Boltzmann equation in r2SCAN+U predicts that Li2NiO3 (C2/m) has a mean lattice thermal conductivity at 300 K by the Boltzmann equation in r2SCAN+U of 12.37 W/(m K) and a share of the lattice thermal conductivity that is tunnelling between modes at 300 K by the Boltzmann equation in r2SCAN+U of 5 %.
Boltzmann equation in r2SCAN+U gives BaCo₂O₄ (P2₁/m) (temperature: 300) a mean lattice thermal conductivity at 300 K by the Boltzmann equation in r2SCAN+U of 26.71 W/(m K) and a share of the lattice thermal conductivity that is tunnelling between modes at 300 K by the Boltzmann equation in r2SCAN+U of 1 %.